{"formula": "SbSeS5", "sg": "P1", "xc": "r2SCAN+rVV10", "shear modulus [GPa]": 5, "Young's modulus [GPa]": 12}
{"formula": "Hf2GeSiTe2", "sg": "Pccm", "xc": "r2SCAN", "shear modulus [GPa]": 34, "Young's modulus [GPa]": 80}
{"formula": "KNaCu6S4", "sg": "C2/m", "xc": "r2SCAN+rVV10", "shear modulus [GPa]": 21, "Young's modulus [GPa]": 55}
{"formula": "AuGaO2", "sg": "P6_3/mmc", "xc": "r2SCAN", "shear modulus [GPa]": 60, "Young's modulus [GPa]": 162}
{"formula": "Sc3Co4Ag", "sg": "Im-3m", "xc": "r2SCAN", "shear modulus [GPa]": 61, "Young's modulus [GPa]": 152}
{"formula": "LiScGe", "sg": "P-62m", "xc": "r2SCAN", "shear modulus [GPa]": 57, "Young's modulus [GPa]": 135}
{"formula": "LiNiGa2", "sg": "Fm-3m", "xc": "r2SCAN", "shear modulus [GPa]": 56, "Young's modulus [GPa]": 143}
{"formula": "CuScTe2", "sg": "P-3m1", "case": "no spin", "xc": "r2SCAN+rVV10", "shear modulus [GPa]": 28.7, "Young's modulus [GPa]": 75.4}
{"formula": "V2BrClF4", "sg": "P2/m", "xc": "r2SCAN+U+rVV10", "shear modulus [GPa]": 15, "Young's modulus [GPa]": 41}
{"formula": "Y4Rh3PtBiTe3", "sg": "R3m", "xc": "r2SCAN+rVV10", "shear modulus [GPa]": 49, "Young's modulus [GPa]": 126}
{"formula": "YZnGe", "sg": "P6_3/mmc", "xc": "r2SCAN", "shear modulus [GPa]": 62, "Young's modulus [GPa]": 150}
{"formula": "MgTe2", "sg": "Pbca", "xc": "r2SCAN+rVV10", "shear modulus [GPa]": 23, "Young's modulus [GPa]": 59}
{"formula": "Ti4ON4", "sg": "I4/m", "xc": "PBEsol", "shear modulus [GPa]": 172, "Young's modulus [GPa]": 421}
{"formula": "beta-CuNb2O6", "xc": "r2SCAN+U", "shear modulus [GPa]": 68, "Young's modulus [GPa]": 175}
{"formula": "Mg4VO5", "sg": "P-3m1", "xc": "r2SCAN+U", "shear modulus [GPa]": 126, "Young's modulus [GPa]": 303}
{"formula": "Na5Sr6Mg7", "sg": "P-3m1", "xc": "r2SCAN", "shear modulus [GPa]": 9, "Young's modulus [GPa]": 23}